Crystal; Symmetry; Theory; Volume [Å³ per atom]
Gd₂NpN₄; Pbam; r²SCAN; 14.4
CaYNi; C2/m; r²SCAN; 27.0
SrIn₂Sn₃; C2/c; r²SCAN; 28.5
SrPdIn2; Cmcm; r²SCAN; 24.7
ScPdSn₂; I4/mmm; r²SCAN; 20.8
KNa₂NpF₆; R3; r²SCAN; 16.1
SrPd₂Al₃; Cmcm; r²SCAN; 19.4
Ba₈Sr₂In; P-1; r²SCAN; 58.3